We ran r2SCAN on the CoGa3Zr2 (10-10) surface [P63/mmc, No. 194] (d_slab = 4.5 Å) (remark: doubtful) and found that its spin polarisation in the vicinity of the Fermi level is 6.26 %.
We ran HSE06+BSE on Ag3Al2B2NaS8 [C2, No. 5] and found that its median photon energy of the optical transitions is 6.199 eV.
When As substituting for S (site 4 of 4) in Hf3ZrS8 [C2/m] (12.5% As) is calculated with r2SCAN+D3(BJ), the b is 3.602 Å, the c lattice constant is 6.354 Å, the mean dopant-site bond length (CN = 3) is 2.707 Å and the per-atom volume change ΔV/V0 is -0.030 %.
We ran HSE12s on the Au2Sb (11-20) surface [P63/mmc, No. 194] (d_slab = 10.4 Å) and found that its E_vac − EF is 4.75 eV.
When Ni8Pt [I4/mmm, No. 139] is calculated with r2SCAN, the mean atomic volume is 11.1 Å³/atom.
We ran PBEsol on W2O3 [R-3c] and found that its electronic density of states near the Fermi level (within about 0.4 eV) is 0.119 states/eV per atom.
When an isolated sheet of Bi2Se2Te [R3m, No. 160] (1L) is calculated with r2SCAN+D3(BJ), the cleavage energy is 0.33 J m⁻².
We ran HSE06 on Ag2Ca3Ge4 [C2/m, No. 12] and found that its electronic density of states near the Fermi level (within about 0.4 eV) is 0.282 states/eV per atom.
We ran AM05 on neutral Cu at an interstitial site in AgCl6CsSn [P312, No. 149] (pure-element reservoirs, 27-atom supercell) (remark: doubtful: it includes the strain energy of another functional's geometry) and found that its E_form is 1.00 eV.
We ran PBEsol on Ag7Al3 [P-1, No. 2] and found that its electronic density of states near the Fermi level (within about 0.4 eV) is 0.261 states/eV per atom.
When the FeHfIrTi (110) surface [F-43m, No. 216] (d_slab = 8.8 Å) is calculated with MS-PBEl (remark: doubtful), the net magnetic moment μ is 0.13 Bohr magnetons per atom.
We ran MACE-MPA-0 (machine-learned potential) on the MgRh2Ta (110) surface [P4/mmm, No. 123] (d_slab = 8.6 Å) and found that its specific surface energy is 1.71 J m⁻².
We ran rVV10 on an isolated sheet of BiHO6Se2 [Cmc21, No. 36] (2-layer stack) (remark: doubtful) and found that its CBM depth below vacuum is 2.98 eV.
We ran BEEF-vdW on Nb3Ta3W [Cm, No. 8] and found that its calculated band gap is 0.00 eV.
When CaNi2Ga2 [I4/mmm] is calculated with r2SCAN, the cell parameter a is 4.098 Å and the c lattice constant is 9.781 Å.
When In5Mg4Zn [P-1, No. 2] is calculated with PET-OMat-S (machine-learned potential), the mean atomic volume is 23.1 Å³/atom.
When AlAs3In4P2 [Cm, No. 8] is calculated with PET-OMAD-S (machine-learned potential), the lowest optical-branch frequency at the BZ center (negative for an imaginary mode) is 45.72 cm-1.
When the (010) surface of K2N2F [C2/m] (7.6 Å film) is calculated with PBEsol, the electronic density of states near the Fermi level (within about 0.2 eV) is 0.593 states/eV per atom.
We ran BEEF-vdW on Ti substituting for Ta (site 1 of 2) in 6R-TaS2 [R3m] (1 in 8) (remark: doubtful: it includes the strain energy of another functional's geometry) and found that its substitutional energy is -0.96 eV.
We ran HLE17 on an isolated sheet of CrISe [Pmmn, No. 59] (3-layer stack) and found that its largest local spin magnetic moment μ_spin is 3.604 Bohr magnetons.
When the (010) surface of IrCu [C2/m] (8.0 Å film) is calculated with r2SCAN, the specific surface energy is 2.17 J m⁻².
We ran PBEsol on a neutral Cu interstitial in InGaAsSb [P-4m2] (32-atom cell, from the pure elements) and found that its E_form is 1.21 eV.
When a Se substitutional on S (site 3 of 4) in MgMo3S4 [P-1, No. 2] (1 out of 16) is calculated with HSE06, the calculated maximum bandgap in the neighbourhood of the Fermi energy is 1.904 eV and the calculated HOMO-LUMO energy gap ΔEHL is 1.904 eV.
We ran r2SCAN+SOC on the In2SSc2 (11-20) surface [R-3m, No. 166] (d_slab = 5.2 Å) and found that its electronic density of states near the Fermi level (within about 0.2 eV) is 0.772 states/eV per atom.